First-principles data

## [GeCl$_4$(OH)$_2$]²⁻ in aqueous solution, geometry: octahedral, multiplicity: 1
ωB97M-V/SMD//B3LYP-D4 with no outer waters results
Ge IAO atomic charge: 1.24 e
mean IAO ligand charge ⟨q(Cl)⟩: -0.56 e
mean partial charge per coordinated hydroxide in the intrinsic atomic orbital basis: -0.51 e
IAO partial charge of the most positively charged hydrogen atom: 0.382 e

## [GeF$_2$(OH)$_4$]²⁻ in aqueous solution, geometry: octahedral, multiplicity: 1
ωB97M-V/SMD//B3LYP-D4 with no outer waters results
Ge IAO atomic charge: 1.72 e
mean IAO ligand charge ⟨q(F)⟩: -0.68 e
mean partial charge per coordinated hydroxide in the intrinsic atomic orbital basis: -0.59 e
IAO partial charge of the most positively charged hydrogen atom: 0.375 e